Calculated properties

zinc on the hafnium site near the interface of a-HfO$_{2}$ on a-In$_{3}$GaZn$_{2}$O$_{8}$, d = 2.0 Å from interface 1 into a-HfO$_{2}$, local coordination 8 × O; HSE06 (remark: one site in one model; a metastable level; includes a wider rearrangement of the stack; not converged with the cell's size; this method missed its lab check); ε(-1/-2) − E$_{VBM}$, a-In$_{3}$GaZn$_{2}$O$_{8}$: 1.31 eV; depth of the (-1/-2) defect level below the conduction band edge of amorphous In$_{3}$GaZn$_{2}$O$_{8}$: 0.95 eV; ε(-1/-2) − E$_{VBM}$, a-HfO$_{2}$: 1.75 eV; depth of the (-1/-2) defect level below the conduction band edge of amorphous HfO$_{2}$: 3.81 eV
Al on In's site with added H near the interface of amorphous Al2O3 on amorphous In3GaZn2O8, 0.1 Å into the amorphous Al2O3 from interface 1; r2SCAN (remark: one site in one model; one charge is only metastable; the glass itself may hold the carrier; includes a wider rearrangement of the stack; involves a charge at which the stack's own anions bond to each other; the same calculation in HSE06 missed its lab check); ε(+3/+1) − E$_{VBM}$, a-In$_{3}$GaZn$_{2}$O$_{8}$: -0.24 eV